Relaxed structures from a DFT study of interstitial O near the interface of SiO2 on the polar faces of GaN

They can include metastable forms and reference structures, such as a clean host or a free molecule. Learned potentials proposed many of the starting structures, and made any amorphous part.

A periodic cell (Ga79H6N75O74Si33, charge +2), relaxed in r2SCAN:
267
Lattice="11.4786 0 0 -0.4415 11.4701 0 0.483 -0.349 25.1699" pbc="T T T"
N 2.29 8.871 0.429
N 8.444 7.224 0.532
N 4.58 11.134 0.591
N 9.364 4.207 0.692
N 6.237 4.911 0.736
N 3.21 5.76 0.706
N 0.1 6.506 0.699
N 5.4 8.036 0.675
N 1.877 0.49 0.835
N 0.994 3.498 0.833
N 10.696 9.586 0.816
N 7.707 10.377 0.843
N 10.301 1.211 0.891
N 7.18 1.952 0.882
N 4.092 2.75 0.947
Ga 1.861 7.086 1.243
Ga 10.24 7.76 1.242
Ga 4.059 9.369 1.201
Ga 3.705 0.91 1.328
Ga 11.105 4.767 1.34
Ga 8.002 5.454 1.266
Ga 7.183 8.573 1.32
Ga 1.013 10.118 1.3
Ga 6.746 0.14 1.366
Ga 8.962 2.455 1.414
Ga 2.745 4.026 1.418
Ga 4.982 6.233 1.358
Ga 0.548 1.734 1.476
Ga 5.863 3.214 1.504
Ga 9.442 10.915 1.477
N 1.881 7.075 3.235
N 10.234 7.804 3.235
N 4.075 9.345 3.206
N 6.735 0.152 3.329
N 3.663 0.923 3.314
N 11.128 4.755 3.304
N 8.04 5.522 3.254
N 4.97 6.285 3.304
N 7.17 8.564 3.274
N 1.005 10.101 3.266
N 0.565 1.712 3.403
N 8.932 2.469 3.371
N 5.851 3.223 3.421
N 2.75 4.01 3.355
N 9.4 10.875 3.404
Ga 1.896 0.41 3.938
Ga 9.359 4.268 3.946
Ga 3.198 5.802 3.93
Ga 0.104 6.552 3.882
Ga 8.489 7.289 3.921
Ga 5.396 8.078 3.908
Ga 2.332 8.845 3.907
Ga 10.725 9.569 3.923
Ga 7.617 10.344 3.949
Ga 4.528 11.109 3.935
Ga 10.269 1.201 3.996
Ga 7.172 1.93 3.989
Ga 4.067 2.712 3.98
Ga 0.981 3.51 3.973
Ga 6.297 5.026 3.968
N 1.877 0.419 5.896
N 10.262 1.2 5.944
N 7.153 1.95 5.929
N 4.062 2.733 5.934
N 0.981 3.505 5.91
N 9.355 4.279 5.902
N 6.285 5.035 5.92
N 3.213 5.797 5.886
N 0.112 6.554 5.862
N 8.485 7.306 5.887
N 5.407 8.078 5.887
N 2.334 8.858 5.877
N 10.727 9.588 5.881
N 7.612 10.353 5.907
N 4.529 11.121 5.902
Ga 6.737 0.163 6.546
Ga 3.64 0.932 6.519
Ga 0.569 1.715 6.523
Ga 8.916 2.489 6.518
Ga 5.841 3.251 6.545
Ga 2.734 4.029 6.539
Ga 11.128 4.77 6.514
Ga 1.886 7.072 6.482
Ga 10.249 7.82 6.506
Ga 4.097 9.346 6.546
Ga 0.996 10.117 6.534
Ga 9.389 10.857 6.509
Ga 8.033 5.54 6.578
Ga 4.966 6.304 6.562
Ga 7.169 8.579 6.552
N 8.897 2.492 8.448
N 1.916 7.074 8.428
N 6.748 0.171 8.504
N 3.639 0.945 8.469
N 0.575 1.722 8.476
N 5.833 3.262 8.497
N 2.705 4.045 8.49
N 11.123 4.757 8.469
N 8.012 5.536 8.546
N 4.973 6.3 8.539
N 10.244 7.819 8.463
N 7.181 8.585 8.521
N 4.118 9.349 8.53
N 0.997 10.129 8.52
N 9.406 10.85 8.459
Ga 10.246 1.21 8.979
Ga 4.042 2.764 9.05
Ga 0.14 6.558 8.986
Ga 1.889 0.465 9.133
Ga 7.148 1.975 9.123
Ga 9.354 4.251 9.121
Ga 2.328 8.837 9.085
Ga 10.707 9.575 9.132
Ga 7.651 10.373 9.145
Ga 4.532 11.17 9.098
Ga 0.958 3.498 9.165
Ga 6.252 5.012 9.245
Ga 3.201 5.801 9.168
Ga 8.495 7.307 9.178
Ga 5.448 8.058 9.196
N 10.207 1.229 10.856
N 3.985 2.8 10.938
N 0.224 6.567 10.868
N 1.903 0.504 11.148
N 7.111 1.98 11.076
N 9.348 4.24 11.062
N 3.222 5.796 11.117
N 2.359 8.853 11.062
N 7.718 10.397 11.092
N 4.517 11.194 11.08
N 0.891 3.479 11.194
N 8.499 7.288 11.154
N 5.466 8.086 11.22
N 10.74 9.519 11.168
N 6.203 4.989 11.271
Ga 4.129 9.395 11.47
Ga 11.093 4.878 11.61
Ga 1.025 10.145 11.619
Ga 9.502 10.953 11.638
Ga 6.78 0.187 11.711
Ga 3.727 1.08 11.694
Ga 0.406 1.628 11.654
Ga 8.903 2.45 11.656
Ga 5.713 3.142 11.735
Ga 1.89 7.061 11.727
Ga 10.321 7.63 11.657
Ga 2.707 4.016 11.789
Ga 8.011 5.479 11.784
Ga 7.266 8.642 11.863
Ga 4.915 6.313 11.983
O 10.953 0.349 13.125
O 10.65 6.074 13.068
O 4.913 2.03 13.192
H 2.75 3.905 13.312
H 1.816 7.055 13.279
O 8.909 1.974 13.406
O 1.54 10.416 13.401
O 6.165 11.171 13.418
O 8.208 5.314 13.566
O 7.498 8.888 13.651
O 4.769 6.552 13.8
O 1.454 9.207 14.064
Si 9.82 0.924 14.221
Si 9.631 5.568 14.263
Si 7.118 10.29 14.377
O 8.513 11.104 14.695
Si 4.996 2.325 14.819
O 10.192 4.217 14.934
O 6.067 3.558 14.955
O 3.652 10.364 15.068
O 2.98 5.26 15.247
Si 4.029 6.502 15.237
O 9.661 6.779 15.335
O 10.594 1.646 15.431
O 3.526 2.707 15.371
Si 2.526 9.275 15.401
O 3.083 7.804 15.456
O 5.493 1.061 15.68
O 1.023 3.421 15.663
O 6.204 10.135 15.718
Si 10.929 3.16 15.917
Si 2.547 3.865 15.941
Si 4.85 10.965 16.021
O 7.494 5.652 16.125
Si 6.854 4.144 16.259
Si 8.582 6.823 16.531
O 4.964 6.525 16.579
O 1.583 9.692 16.59
O 7.978 3.088 16.729
O 8.183 8.385 16.768
O 10.463 9.784 16.875
O 5.749 4.237 17.449
O 10.421 3.284 17.463
O 2.673 4.061 17.513
O 4.342 10.751 17.536
Si 8.995 9.558 17.558
Si 0.397 9.599 17.674
O 8.033 10.847 17.742
O 9.217 6.373 17.948
Si 5.381 5.74 17.96
Si 8.912 3.065 18.072
O 0.509 8.161 18.414
O 0.692 10.842 18.666
O 6.696 6.28 18.776
O 8.713 1.684 18.869
Si 2.765 4.811 18.926
O 4.127 5.698 18.968
Si 4.893 -0.182 19.069
Si 8.009 0.241 19.054
O 8.445 4.225 19.11
Si 8.239 5.833 19.13
O 9.451 9.189 19.078
O 6.416 0.339 19.217
O 1.502 5.788 19.174
O 3.92 1.103 19.278
Si 1.035 7.258 19.657
O 2.829 3.6 19.966
O 4.04 10.042 20.047
Si 1.114 -0.151 20.216
Si 3.091 2.057 20.312
O 2.333 7.992 20.281
O 1.617 1.367 20.431
O 8.097 10.97 20.402
O 8.698 6.474 20.53
Si 9.42 10.052 20.461
O 11.308 7.065 20.744
O 10.638 11.087 20.722
Si 2.887 9.35 20.967
O 1.662 10.394 21.085
Si 9.83 7.282 21.358
O 9.477 8.853 21.524
O 3.99 2.196 21.646
O 5.397 0.061 22.322
O 3.268 8.954 22.506
Si 4.837 1.486 22.794
O 9.716 6.728 22.905
O 5.748 8.959 23.381
O 4.911 4.456 23.503
O 11.09 4.546 23.539
O 2.32 5.051 23.548
O 1.123 7.652 23.498
O 9.744 2.22 23.625
O 6.04 2.261 23.571
O 8.372 4.426 23.615
O 1.113 1.205 23.717
O 6.984 6.555 23.657
O 7.783 -0.241 23.803
O 4.295 6.901 23.778
O 8.314 8.632 23.845
Si 2.275 8.715 23.782
O 9.907 10.649 23.822
Ga 5.6 10.69 23.777
O 3.701 1.014 23.92
Ga 0.746 5.903 23.898
O 1.609 10.207 23.876
Si 9.79 3.765 24.033
Ga 6.615 4.05 23.952
Si 8.536 7.05 23.962
Ga 10.846 0.895 24.073
Si 3.768 5.388 24.077
Si 5.744 7.562 24.07
Si 2.298 0.287 24.241
Si 8.44 10.172 24.24
H 7.641 1.571 25.025
H 1.483 3.103 24.978
H 11.122 9.359 24.969
H 4.653 2.434 25.102

A periodic cell (Ga79H6N75O74Si33), relaxed in r2SCAN:
267
Lattice="11.4786 0 0 -0.4415 11.4701 0 0.483 -0.349 25.1699" pbc="T T T"
N 2.306 8.85 0.424
N 8.457 7.205 0.504
N 4.59 11.117 0.602
N 9.38 4.184 0.695
N 6.248 4.88 0.74
N 3.222 5.733 0.711
N 0.118 6.483 0.71
N 5.408 8.009 0.682
N 1.889 0.466 0.834
N 1.007 3.468 0.844
N 10.708 9.564 0.818
N 7.715 10.357 0.842
N 10.311 1.19 0.905
N 7.195 1.925 0.895
N 4.108 2.72 0.96
Ga 4.071 9.347 1.217
Ga 8.012 5.433 1.267
Ga 1.881 7.063 1.263
Ga 10.252 7.736 1.253
Ga 7.194 8.548 1.324
Ga 1.03 10.089 1.308
Ga 6.753 0.115 1.391
Ga 3.714 0.882 1.357
Ga 8.973 2.433 1.439
Ga 2.761 3.994 1.435
Ga 11.122 4.74 1.36
Ga 4.996 6.2 1.373
Ga 0.562 1.703 1.499
Ga 5.876 3.184 1.523
Ga 9.452 10.888 1.493
N 1.894 7.035 3.246
N 10.246 7.765 3.24
N 4.086 9.307 3.216
N 6.745 0.112 3.347
N 3.672 0.879 3.331
N 11.143 4.712 3.317
N 8.053 5.485 3.255
N 4.981 6.244 3.313
N 7.184 8.526 3.276
N 1.018 10.06 3.272
N 0.578 1.667 3.418
N 8.944 2.428 3.389
N 5.861 3.18 3.436
N 2.761 3.966 3.366
N 9.412 10.835 3.414
Ga 0.115 6.511 3.905
Ga 8.501 7.249 3.936
Ga 5.407 8.038 3.924
Ga 2.343 8.804 3.93
Ga 10.738 9.529 3.945
Ga 1.905 0.364 3.967
Ga 10.283 1.159 4.026
Ga 7.182 1.891 4.017
Ga 4.077 2.667 4.006
Ga 0.996 3.463 4.003
Ga 9.371 4.23 3.965
Ga 6.31 4.983 3.986
Ga 3.21 5.756 3.952
Ga 7.63 10.305 3.972
Ga 4.537 11.067 3.963
N 1.887 0.356 5.918
N 0.994 3.439 5.934
N 9.367 4.224 5.914
N 6.297 4.975 5.934
N 3.222 5.733 5.899
N 0.122 6.498 5.877
N 8.498 7.253 5.898
N 5.418 8.028 5.896
N 2.345 8.803 5.893
N 10.74 9.533 5.898
N 7.627 10.302 5.926
N 4.537 11.066 5.923
N 10.28 1.142 5.969
N 7.163 1.895 5.954
N 4.069 2.666 5.953
Ga 8.933 2.431 6.54
Ga 11.143 4.707 6.536
Ga 1.902 7.011 6.508
Ga 10.265 7.765 6.537
Ga 9.407 10.797 6.546
Ga 6.744 0.104 6.575
Ga 3.643 0.867 6.565
Ga 0.589 1.646 6.573
Ga 5.84 3.19 6.577
Ga 2.749 3.962 6.576
Ga 8.047 5.485 6.594
Ga 4.977 6.247 6.573
Ga 7.182 8.524 6.57
Ga 4.106 9.289 6.579
Ga 1.009 10.055 6.578
N 1.927 7.003 8.437
N 6.749 0.102 8.53
N 3.629 0.855 8.508
N 0.6 1.631 8.527
N 8.918 2.425 8.466
N 5.816 3.189 8.528
N 2.722 3.959 8.52
N 11.136 4.682 8.481
N 4.982 6.239 8.534
N 10.257 7.759 8.491
N 7.193 8.524 8.535
N 9.423 10.78 8.495
N 8.026 5.475 8.558
N 4.121 9.283 8.556
N 1.007 10.051 8.552
Ga 10.261 1.141 9.021
Ga 0.157 6.485 9.008
Ga 7.159 1.915 9.127
Ga 4.027 2.654 9.136
Ga 9.366 4.19 9.139
Ga 2.327 8.756 9.143
Ga 0.97 3.422 9.193
Ga 6.256 4.952 9.241
Ga 3.213 5.726 9.186
Ga 8.505 7.25 9.202
Ga 5.457 7.99 9.202
Ga 10.734 9.509 9.201
Ga 7.663 10.31 9.17
Ga 4.528 11.105 9.154
Ga 1.902 0.355 9.251
N 10.22 1.149 10.902
N 0.227 6.484 10.876
N 3.952 2.623 11.027
N 7.13 1.925 11.061
N 9.35 4.18 11.082
N 3.23 5.704 11.11
N 2.367 8.752 11.099
N 7.727 10.336 11.121
N 4.527 11.103 11.133
N 0.89 3.39 11.214
N 6.214 4.934 11.249
N 8.504 7.239 11.183
N 5.487 8.004 11.224
N 10.765 9.445 11.233
N 1.895 0.341 11.273
Ga 4.131 9.291 11.459
Ga 11.104 4.805 11.616
Ga 6.786 0.139 11.684
Ga 0.434 1.528 11.685
Ga 8.912 2.384 11.666
Ga 5.72 3.098 11.702
Ga 10.345 7.56 11.667
Ga 9.524 10.872 11.685
Ga 2.719 3.924 11.809
Ga 8.011 5.421 11.783
Ga 1.901 6.946 11.791
Ga 7.264 8.588 11.886
Ga 1.063 9.992 11.883
Ga 3.729 0.904 11.995
Ga 4.908 6.232 11.961
O 10.642 6.02 13.071
O 10.911 0.264 13.209
O 5.082 2.24 13.237
H 2.665 3.936 13.337
H 1.735 6.876 13.307
O 6.625 -0.141 13.441
O 8.936 1.994 13.441
O 8.177 5.347 13.582
O 1.316 9.578 13.647
O 7.383 8.948 13.686
O 4.768 6.429 13.793
O 3.324 0.41 13.953
Si 9.807 0.924 14.266
Si 9.606 5.592 14.26
Si 7.052 10.37 14.388
O 3.504 10.732 14.689
Si 4.995 2.578 14.809
O 8.448 11.145 14.799
Si 2.268 9.463 14.892
O 6.078 3.782 14.962
O 10.12 4.265 15.005
O 3.251 8.204 14.992
Si 3.943 6.722 15.145
O 3.549 3.057 15.341
O 9.652 6.854 15.286
O 2.765 5.602 15.351
O 10.593 1.69 15.462
O 5.419 1.289 15.709
O 0.983 3.545 15.707
O 6.011 10.249 15.671
Si 10.896 3.213 15.949
Si 2.483 4.112 15.937
Si 4.738 11.198 15.919
O 7.394 5.917 16.089
Si 6.808 4.396 16.247
O 1.567 9.727 16.296
Si 8.559 7.009 16.453
O 4.8 6.801 16.558
O 8.214 8.59 16.637
O 7.929 3.348 16.733
O 10.52 9.946 16.818
O 5.676 4.495 17.411
O 4.102 10.884 17.363
O 10.369 3.337 17.5
O 2.644 4.188 17.523
Si 0.497 9.669 17.501
Si 9.042 9.727 17.46
O 8.121 11.046 17.642
Si 5.283 5.993 17.907
O 9.143 6.561 17.896
Si 8.835 3.244 18.077
O 0.546 8.216 18.236
O 0.893 10.846 18.553
O 6.615 6.516 18.722
Si 4.809 -0.126 18.923
O 8.522 1.869 18.857
Si 2.748 4.929 18.933
O 6.373 0.264 19.001
Si 7.974 0.355 18.953
O 4.059 5.893 18.954
O 9.408 9.283 18.983
O 8.39 4.432 19.098
Si 8.152 6.041 19.076
O 3.963 1.23 19.198
O 1.444 5.854 19.195
Si 0.98 7.36 19.556
O 3.962 10.117 19.922
O 2.9 3.711 19.968
Si 1.169 -0.082 20.084
O 2.256 8.109 20.194
O 1.648 1.449 20.289
Si 3.128 2.146 20.264
Si 9.408 10.17 20.349
O 8.092 11.105 20.302
O 11.101 -0.284 20.493
O 8.598 6.683 20.477
O 11.22 7.228 20.61
Si 2.851 9.428 20.914
O 1.651 10.505 21.069
Si 9.772 7.431 21.301
O 9.458 9.015 21.465
O 4.001 2.191 21.618
O 5.345 0.026 22.325
O 3.252 8.948 22.421
Si 4.84 1.475 22.783
O 9.684 6.797 22.816
O 5.72 8.957 23.407
O 6.058 2.234 23.548
O 4.926 4.468 23.498
O 11.059 4.6 23.53
O 1.152 7.638 23.478
O 9.785 2.229 23.607
O 8.37 4.422 23.623
O 2.331 5.029 23.553
O 6.977 6.561 23.642
O 1.115 1.175 23.714
O 7.786 -0.25 23.793
O 4.272 6.908 23.788
O 8.308 8.636 23.826
Si 2.315 8.697 23.753
O 9.909 10.649 23.822
Ga 5.597 10.698 23.781
O 3.69 1.056 23.918
Ga 0.771 5.897 23.922
Si 8.533 7.051 23.934
O 1.667 10.196 23.859
Si 9.796 3.768 24.04
Ga 6.61 4 23.96
Ga 10.853 0.89 24.104
Si 3.779 5.376 24.084
Si 5.736 7.553 24.081
Si 2.317 0.279 24.243
Si 8.441 10.168 24.242
H 7.649 1.541 25.038
H 1.501 3.066 24.99
H 11.133 9.335 24.972
H 4.664 2.39 25.114

A periodic cell (Ga79H6N75O74Si33, charge +1, net moment 1 μB), relaxed in r2SCAN:
267
Lattice="11.4786 0 0 -0.4415 11.4701 0 0.483 -0.349 25.1699" pbc="T T T"
N 2.293 8.863 0.434
N 8.446 7.216 0.533
N 4.583 11.126 0.59
N 9.368 4.198 0.69
N 6.24 4.901 0.736
N 3.211 5.752 0.706
N 0.104 6.498 0.704
N 5.403 8.03 0.678
N 1.879 0.481 0.838
N 0.998 3.489 0.833
N 10.7 9.579 0.818
N 7.711 10.37 0.842
N 10.304 1.203 0.892
N 7.184 1.943 0.883
N 4.097 2.742 0.954
Ga 10.244 7.753 1.247
Ga 4.063 9.363 1.206
Ga 3.71 0.902 1.331
Ga 11.108 4.757 1.345
Ga 8.003 5.443 1.266
Ga 1.867 7.077 1.25
Ga 7.184 8.567 1.324
Ga 1.017 10.11 1.306
Ga 6.747 0.133 1.367
Ga 8.965 2.447 1.417
Ga 2.75 4.016 1.42
Ga 4.986 6.221 1.359
Ga 0.552 1.725 1.481
Ga 5.868 3.205 1.508
Ga 9.445 10.907 1.481
N 1.883 7.07 3.236
N 10.237 7.799 3.237
N 4.077 9.34 3.208
N 6.737 0.146 3.329
N 3.666 0.916 3.316
N 11.131 4.748 3.305
N 8.044 5.517 3.252
N 4.972 6.28 3.302
N 7.173 8.559 3.275
N 1.007 10.094 3.27
N 0.568 1.705 3.405
N 8.935 2.462 3.372
N 5.854 3.216 3.423
N 2.752 4.004 3.355
N 9.403 10.869 3.406
Ga 1.898 0.404 3.94
Ga 9.361 4.263 3.946
Ga 3.202 5.796 3.93
Ga 0.106 6.546 3.884
Ga 8.491 7.283 3.92
Ga 5.398 8.072 3.908
Ga 2.334 8.838 3.909
Ga 10.727 9.564 3.927
Ga 7.619 10.34 3.949
Ga 4.53 11.103 3.936
Ga 10.271 1.197 3.997
Ga 7.175 1.926 3.988
Ga 4.07 2.707 3.978
Ga 0.985 3.504 3.974
Ga 6.3 5.021 3.965
N 1.879 0.413 5.901
N 10.264 1.195 5.946
N 7.157 1.944 5.928
N 4.064 2.728 5.932
N 0.983 3.499 5.909
N 9.357 4.274 5.901
N 6.288 5.03 5.916
N 3.215 5.793 5.882
N 0.115 6.549 5.862
N 8.487 7.301 5.887
N 5.409 8.075 5.886
N 2.336 8.854 5.88
N 10.729 9.583 5.886
N 7.615 10.349 5.907
N 4.531 11.115 5.905
Ga 6.741 0.158 6.541
Ga 3.643 0.927 6.514
Ga 0.571 1.71 6.52
Ga 8.919 2.484 6.514
Ga 5.844 3.245 6.536
Ga 2.737 4.025 6.532
Ga 11.131 4.763 6.511
Ga 1.891 7.063 6.484
Ga 10.253 7.811 6.505
Ga 7.173 8.573 6.547
Ga 4.099 9.338 6.545
Ga 1 10.109 6.535
Ga 9.392 10.852 6.506
Ga 8.037 5.534 6.572
Ga 4.969 6.297 6.555
N 8.899 2.49 8.446
N 1.916 7.074 8.425
N 6.748 0.17 8.503
N 3.64 0.944 8.468
N 0.576 1.72 8.478
N 5.834 3.261 8.492
N 2.707 4.046 8.482
N 11.124 4.756 8.464
N 8.016 5.534 8.543
N 4.975 6.299 8.528
N 10.244 7.815 8.465
N 7.183 8.584 8.52
N 4.115 9.345 8.535
N 0.997 10.125 8.529
N 9.404 10.85 8.461
Ga 10.245 1.21 8.974
Ga 4.042 2.768 9.039
Ga 0.145 6.554 8.987
Ga 1.891 0.464 9.12
Ga 7.149 1.975 9.114
Ga 9.356 4.251 9.115
Ga 2.326 8.826 9.093
Ga 10.701 9.572 9.122
Ga 7.649 10.371 9.14
Ga 4.533 11.169 9.088
Ga 0.962 3.504 9.152
Ga 6.254 5.013 9.23
Ga 3.205 5.802 9.165
Ga 8.493 7.305 9.173
Ga 5.449 8.052 9.184
N 10.21 1.226 10.857
N 3.983 2.806 10.932
N 0.219 6.566 10.866
N 7.111 1.98 11.071
N 9.346 4.239 11.06
N 3.217 5.806 11.103
N 2.352 8.856 11.085
N 7.713 10.398 11.093
N 4.517 11.194 11.077
N 1.906 0.501 11.153
N 0.893 3.483 11.185
N 8.495 7.289 11.156
N 5.467 8.083 11.216
N 10.731 9.518 11.167
N 6.205 4.99 11.26
Ga 4.13 9.389 11.443
Ga 0.411 1.64 11.628
Ga 8.903 2.45 11.649
Ga 11.091 4.879 11.599
Ga 10.322 7.623 11.641
Ga 1.015 10.142 11.579
Ga 9.499 10.953 11.634
Ga 6.779 0.189 11.702
Ga 3.731 1.087 11.671
Ga 5.715 3.149 11.717
Ga 2.709 4.031 11.784
Ga 8.01 5.476 11.777
Ga 1.885 7.041 11.764
Ga 7.264 8.642 11.859
Ga 4.908 6.305 11.961
O 10.941 0.323 13.137
O 10.64 6.061 13.066
O 4.912 2.046 13.191
H 2.74 3.929 13.307
H 1.768 7.022 13.296
O 8.912 1.979 13.405
O 1.467 10.452 13.439
O 6.162 11.205 13.421
O 8.195 5.316 13.567
O 7.477 8.906 13.653
O 4.789 6.496 13.794
O 1.435 9.282 14.087
Si 9.816 0.923 14.218
Si 9.62 5.569 14.255
Si 7.105 10.31 14.374
O 8.497 11.117 14.719
Si 4.993 2.357 14.808
O 6.066 3.587 14.944
O 10.171 4.224 14.951
O 3.62 10.448 15.082
Si 4.039 6.51 15.218
O 2.956 5.303 15.295
O 9.653 6.788 15.325
O 10.596 1.651 15.427
O 3.525 2.743 15.366
O 3.136 7.86 15.367
Si 2.552 9.312 15.43
O 5.497 1.107 15.695
O 1.014 3.439 15.666
O 6.181 10.157 15.714
Si 10.921 3.166 15.915
Si 2.537 3.887 15.948
Si 4.849 11.013 16.028
O 7.481 5.678 16.123
Si 6.848 4.167 16.249
Si 8.579 6.841 16.521
O 4.953 6.564 16.578
O 1.591 9.65 16.619
O 7.967 3.111 16.729
O 8.186 8.405 16.763
O 10.474 9.792 16.877
O 5.736 4.261 17.433
O 10.414 3.282 17.465
O 2.656 4.04 17.528
O 4.339 10.774 17.538
Si 8.999 9.574 17.556
Si 0.393 9.589 17.698
O 8.038 10.863 17.742
O 9.208 6.388 17.941
Si 5.37 5.762 17.95
Si 8.902 3.079 18.07
O 0.489 8.147 18.426
O 0.703 10.835 18.676
O 6.685 6.297 18.771
O 8.695 1.701 18.87
Si 2.762 4.804 18.933
O 4.115 5.709 18.955
Si 4.893 -0.183 19.082
Si 8.011 0.25 19.06
O 8.438 4.243 19.105
Si 8.229 5.85 19.124
O 9.457 9.206 19.075
O 6.419 0.33 19.226
O 1.496 5.778 19.183
O 3.927 1.104 19.295
Si 1.028 7.247 19.669
O 2.847 3.604 19.981
O 4.037 10.025 20.034
Si 1.127 -0.147 20.228
Si 3.108 2.061 20.337
O 2.324 7.993 20.276
O 1.628 1.372 20.437
O 8.109 10.981 20.403
O 8.688 6.492 20.521
Si 9.429 10.06 20.466
O 10.648 11.093 20.723
O 11.301 7.051 20.752
Si 2.892 9.342 20.975
O 1.673 10.396 21.091
Si 9.824 7.281 21.365
O 9.487 8.856 21.52
O 4.011 2.2 21.662
O 5.355 0.032 22.326
O 3.269 8.927 22.501
Si 4.855 1.472 22.811
O 9.704 6.719 22.9
O 5.755 8.95 23.38
O 4.913 4.453 23.504
O 11.084 4.553 23.535
O 2.325 5.052 23.543
O 1.121 7.65 23.503
O 6.067 2.231 23.58
O 9.761 2.219 23.612
O 8.366 4.412 23.618
O 1.116 1.188 23.711
O 6.983 6.554 23.658
O 7.788 -0.253 23.793
O 4.289 6.903 23.788
O 8.327 8.627 23.842
Si 2.284 8.704 23.791
O 9.91 10.644 23.817
Ga 5.603 10.684 23.768
O 3.699 1.035 23.936
Ga 0.752 5.897 23.911
O 1.635 10.202 23.872
Si 9.79 3.76 24.034
Ga 6.606 4.01 23.957
Si 8.532 7.043 23.969
Ga 10.85 0.889 24.083
Si 3.775 5.382 24.077
Si 5.743 7.557 24.075
Si 2.309 0.284 24.246
Si 8.443 10.165 24.242
H 7.634 1.565 25.026
H 1.488 3.09 24.978
H 11.126 9.351 24.971
H 4.658 2.424 25.108
